Calculations on Co(tmeda) adsorbed on Co(0001) (tmeda: tetramethylethylenediamine) with rev-vdW-DF2 yield a net Bader charge on the adsorbate of 0.39 e, a work function change on adsorption (one adsorbate per 0.85 nm²) of -2.36 eV and a highest harmonic wavenumber of the adsorbate of 3023 cm-1. With CCSD(T)//PBE0-D3(BJ), we obtain for the gas-phase reaction Fe(dmbd)(CO)3 → Fe(dmbd)(CO)2 + CO (dmbd: 2,3-dimethylbutadiene) (remark: a ground state's spin is unsure; a large T1 diagnostic) a bond dissociation enthalpy at 298 K of 210.3 kJ/mol. Calculations on the reaction CH3* + H* → CH4(g) (recombinative desorption) at an atom of a step's edge and the lower terrace's nearest (Si-CH3 and C-H) on stepped (000-1) surface of 4H-SiC (bilayer step height), all other surface sites capped by H (lateral cell area of 2.62 nm²) with r2SCAN+rVV10 yield a Bader charge of the reacting Si atom at the transition state of 2.80 e and a Bader charge of the reacting H atom at the transition state of 0.23 e. With r2SCAN+rVV10//rev-vdW-DF2, we obtain for the decomposition of adsorbed C5H5 to adsorbed cyclo[CCHCHCHCH] and adsorbed H over Al/Ir-terminated IrAl(110) (remark: not checked against measurements) a reaction energy (each species adsorbed separately) of 0.38 eV. With transition-state theory on rev-vdW-DF2//r2SCAN+rVV10 (no better than guessing on published processes), we obtain for the initial uptake of MoO2Cl2 after the inhibitor butanal (100 Pa; a layer with a one-molecule gap in each cell wherever it stays) on adsorbate-free Mo(110) paired with hydroxylated monoclinic-phase ZrO2(-111) bearing 4.5 bridging OH per square nanometre (precursor partial pressure 10 Pa) (remark: this method missed its lab check on sticking probabilities; first steps on ideal surfaces, not a film's selectivity; this approach missed its lab check on selectivity; uptake on Mo(110) is rough; uptake on ZrO2 is rough) a log10 of the uptake rate on Mo(110) over that on ZrO2 (250 °C) of 0.0 and a log10 of the uptake rate on Mo(110) over that on ZrO2 (400 °C) of 0.0. With r2SCAN with HSE06 band edges, we obtain for a Cl_Si center in FeSi-type ruthenium monosilicide (optimal growth conditions for doping, Cl at -1.47 eV and Si at -1.32 eV on a chemical-potential scale where the pure elements are 0) (remark: an unsure finite-size correction; not checked against measurements) a formation energy with Fermi level at valence band top (charge +1) of 3.95 eV, a formation energy with Fermi level at valence band top (charge 0) of 4.62 eV and a formation energy with Fermi level in mid gap of 4.32 eV. Calculations on the [Mn(NH3)3(H2O)3]²⁺ complex in water (octahedral coordination, spin sextet) with B3LYP-D4/C-PCM with no outer waters yield a highest harmonic wavenumber of 3836 cm-1. With optB88-vdW//r2SCAN+rVV10, we obtain for the reaction O-H* + SiMe3(OMe) → O-SiMe3* + MeOH (SiMe3(OMe) = methoxytrimethylsilane) on methyl-functionalized amorphous SiO2 (model of SiOCH) with 2.8 Si-CH3/nm² and 1.4 OH/nm² (slab cell with a surface area of 1.45 nm²) (remark: not checked against measurements; one patch of a glass that a learned potential made; the slab may have a lower form) a reaction energy (from the separated reactants to the adsorbed products) of -1.06 eV, a reaction energy (from the separated reactants to the separated products) of -0.53 eV and a desorption energy of the gaseous product of 0.54 eV. Calculations on a free-standing (100)-cut membrane of rutile-structured SnO2 (P42/mnm) comprising 2 cationic layers (unpassivated) with r2SCAN+rVV10 (remark: this method missed its lab check) yield a change from the bulk in the spacing between cation layers 1 and 2 (counted from the surface, mean of both faces) of 1.4 %. With ωB97M-V//ωB97X-D3(BJ), we obtain for the gas-phase protolysis Pt(MeCp)(CH3)3 + H2O2 → Pt(MeCp)(CH3)2(OOH) + CH4 (remark: this method missed its lab check on activation energies) an activation enthalpy at 298 K (from separated reactants, singlet path) of 163.6 kJ/mol. With LDA on r2SCAN+rVV10 geometries, we obtain for a free-standing (001) slab of polar orthorhombic (Pca21) HfO2 with 6 cation layers (polarization along c, per 26 Å² cell: 2 H2O on each side, 1 H⁺ removed from the positive side and added to the negative side) (remark: not checked against measurements; sensitive to the arrangement of H) a vacuum level at the polarization's positive face minus that at its negative face of 0.67 eV. Calculations on a parallel bilayer of SnSe2 on HfSe2 midway between AbC AbC and AbC BcA stacking (atomic planes listed from the bottom, A/B/C for anions, layers strained to share one in-plane unit cell) with RPA@PBEsol on r2SCAN+rVV10 geometries (remark: not checked against measurements; sensitive to the layer spacing, which this method didn't relax) yield an energy relative to AbC AbC stacking of 25.08 meV per unit cell. With scalar-relativistic ωB97M-V, we obtain for a neutral Sc atom interacting with a neutral Br atom in vacuum (lowest potential curve found, separated-atom asymptote set to zero) (remark: not checked against measurements) an interaction energy (1.2 Å apart) of 55.70 eV, an interaction energy (1.3 Å apart) of 37.09 eV, an interaction energy (1.4 Å apart) of 23.88 eV, an interaction energy (1.5 Å apart) of 14.78 eV, an interaction energy (1.6 Å apart) of 8.459 eV and an interaction energy (1.8 Å apart) of 1.048 eV. With HSE06 on r2SCAN geometries, we obtain for an In atom (neighbours O at 2.13, 2.14 and 2.15 Å; nearest metal Zn at 2.84 Å; 4.09 Å from the defect) with the most spin in its sphere at an O vacancy holding one H (charge 0; as H on metal; the missing O was bonded to 4 Zn; nearest metals Zn at 1.7 Å, Zn at 1.8 Å, Zn at 2.3 Å, Zn at 3.2 Å and Zn at 3.4 Å) in amorphous InZnO_x (In/Zn = 1/2) (remark: a learned potential made the glass; this form is never the stable one in HSE06) a net s spin on the atom (in its PAW sphere) of 0.202 electrons, a net p spin on the atom (in its PAW sphere) of 0.088 electrons and a net d spin on the atom (in its PAW sphere) of -0.001 electrons. Calculations on N_O in the TiN(001)/a-HfO2/TiN(001) stack with 5.2 excess O per nm² (interface #1, 4.7 Å from the electrode's outermost atomic layer, in amorphous HfO2, CN = 3 (Hf), 8.6×10¹³/cm²) with LAK (remark: one site in one model; includes a wider rearrangement of the stack; not checked against measurements) yield a formation energy at the electrode's Fermi level (against N2 molecules and O2 molecules) of 4.26 eV. Calculations on B2* dissociation into 2 B* on the Si-terminated (112) surface of tetragonal WSi2 with optB88-vdW//rev-vdW-DF2 (remark: not checked against measurements; an adsorbed atom has sunk below the surface) yield a reaction energy (each species adsorbed separately) of 0.27 eV. Calculations on adsorbed TiCl4 on fluorinated bixbyite-phase Y2O3(111) with an F density of 9.3 nm⁻² (associative (non-dissociative) adsorption at 0.52 nm⁻²) with ωB97M-V//r2SCAN+rVV10 (remark: not checked against measurements; one of several forms of this termination) yield an adsorption energy (negative if bound) of -2.63 eV. Calculations on a Ga atom (bonded to 4 O; 2.60 Å from the defect) at interstitial H (charge -1; as a hydroxyl; nearest metals Zn at 2.2 Å, Ga at 2.4 Å, Ga at 2.6 Å, In at 2.7 Å and Ga at 3.1 Å) in amorphous InGaZnO4 with HSE06 on r2SCAN geometries (remark: such values missed their lab check; a learned potential made the glass; the structure isn't a minimum in HSE06; metals trap two of the electrons, and in HSE06 such forms are almost never as stable as charge +1; includes a lasting rearrangement of the glass) yield a quadrupole coupling C_Q of ⁷¹Ga of -11.2 MHz. With transition-state theory on r2SCAN+rVV10 (no better than guessing on published processes), we obtain for the initial uptake of RuO4 after the inhibitor (dimethylamino)trimethylsilane (100 Pa; a layer with a one-molecule gap in each cell wherever it stays) on bare TiN(100) versus amorphous SiO2 with 4.1 OH per nm² (precursor at 10 Pa) (remark: this method missed its lab check on sticking probabilities; first steps on ideal surfaces, not a film's selectivity; one patch of a glass that a learned potential made; the slab has a lower form; this approach missed its lab check on selectivity; uptake on SiO2 may be too high; uptake on TiN(100) may be too high) a log10 of the uptake rate on TiN(100) over that on SiO2 (150 °C) of 13.8 and a log10 of the uptake rate on TiN(100) over that on SiO2 (250 °C) of 11.9. With r2SCAN+rVV10, we obtain for a 6-atom Pt cluster on bare β-Mo2N(001) (lowest form found, unreacted with the surface) (remark: this method missed its lab check; rests on an intact structure that is metastable against reacting with the surface; the slab's magnetism may be an artefact) an energy to split into adsorbed clusters of 3 and 3 atoms of 1.46 eV. Calculations on substitutional F on the O site in amorphous Ga-Zn-O (Ga:Zn = 5:1) (in place of an O atom that had three Ga neighbors at 1.82, 1.84 and 1.95 Å, Fermi level at the bottom of the conduction band, with 1/2 F2 and 1/2 O2 as references) with HISS (remark: a learned potential made the glass; not checked against measurements; one site in one model; may include the glass's own relaxation; the ion has left its site, so it's more like an interstitial near a neutral vacancy) yield a formation energy (charge -1) of 0.04 eV. With ωB97M-V//ωB97X-D3(BJ), we obtain for the gas-phase dissociation GeMe3(OAc)⁻ (in loosely held pieces) → GeMe3 + OAc⁻ (remark: not checked against measurements; the ion is at best metastable) a dissociation energy at 0 K of 0.54 eV. With optB88-vdW//rev-vdW-DF2, we obtain for the reaction NH2NH* → NH2* + NH* on Ru(10-11) (remark: the same calculation in rev-vdW-DF2 missed its lab check) an activation barrier from the adsorbed reactant of 0.49 eV. Calculations on MoF6 adsorbed on the clean Cu(111) surface (associative (non-dissociative) adsorption at 1.14 nm⁻²) with r2SCAN+rVV10 yield a deformation energy of the surface of 0.06 eV, a deformation energy of the adsorbate of 0.95 eV, an interaction energy of the deformed adsorbate and surface of -2.56 eV and a nonlocal dispersion term of the adsorption energy of -0.35 eV.